Simulation summary

Q: What does r2SCAN+rVV10 give for Cu2ZnTiTe4 (space group I-42m)?
A: The heat of formation is -0.36 eV per atom.

Q: What does r2SCAN+U give for monoclinic YFe2O4 (space group P2/m)?
A: The D_calc is 4.97 g/cm3 and the decomposition energy (negative if stable) is 40 meV per atom.

Task: estimate the DFT (PBE) result for Nb2B5 (space group C2/m).
Answer: net spin moment 0.00 μB/atom

Q: What does r2SCAN+rVV10 give for hexagonal AsF5 (space group P6_3/mmc)?
A: The crystal lattice energy is 48.1 kJ mol⁻¹.

Task: estimate the DD-RSH-CAM result for tetragonal LiBePO4 (space group I-4).
Answer: computed energy band gap 11.43 eV

When BiOBr (P4/nmm) is measured, the smallest direct gap is 3.0 eV (293 K, optical absorption).
Task: estimate the DFT (PBE) result for orthorhombic BiOBr (space group Pnma).
Answer: computed smallest direct band-gap energy E_g,dir 2.87 eV

Task: estimate the r2SCAN meta-GGA result for trigonal Ac7CoN2 (space group P-3m1).
Answer: net spin moment 0.10 μB/atom

Task: estimate the an optimally tuned hybrid with spin-orbit coupling result for Rb3LiBe2F8 (space group P-3m1).
Answer: computed energy band gap 12.89 eV